crystal & functional & spin moment of O [μB] \\
\hline
tetragonal CsO2 & BLYP & 0.32 \\
tetragonal KO2 & PBE+D3 & 0.32 \\